DFT results

r2SCAN+rVV10 predicts that the reaction Si-CH3 + CH3OH → Si-OCH3 + CH4 of one molecule with one Si-CH3 bond in Si22C22O33H66 supercell representing low-k OSG (SiCOH) with one terminal methyl per Si (a single 1.84 Å bond, picked for its low TS energy, between the attacked Si (bound to 3 O, 1 C) and the leaving C (bound to 3 H, 1 Si, angles to the bond 111°, 111°, 112°)) (remark: this method missed its lab check on reaction energies; the glass is a bond-switching model) has an E(reacted glass) + E(gas-phase by-product) − E(pristine glass) − E(gas-phase reactant) of -1.23 eV.

RPBE//r2SCAN+rVV10 gives the reaction SiH2Cl* → SiH2* + Cl* (further dissociation; following SiH2Cl2 → SiH2Cl* + Cl*; the grafted Si is bonded to three Co of the surface) on bare Co(0001) (0.84 nm² cell) (remark: not checked against measurements) a reaction energy, E(products) − E(reactants) of 0.09 eV.

rev-vdW-DF2 gives dissociation of adsorbed HCl into adsorbed Cl and H on Si-terminated NiSi2(111) precovered with 9.5 Cl per nm² (surface cell area 1.15 nm²) (remark: not checked against measurements; the surface itself rearranges) a ΔE_r (each adsorbed species calculated separately) of -0.12 eV.

rev-vdW-DF2 predicts that the H-loss step SiH3I* → SiH2I* + H* on the ScSi(010) slab (Sc/Si-terminated, bulk cell edges c < a < b) (remark: not checked against measurements; a pose with a barely broken bond is lower; a bond is so stretched that an adsorbate may be little more than its pieces) has a ΔE_r (each adsorbed species calculated separately) of -0.60 eV.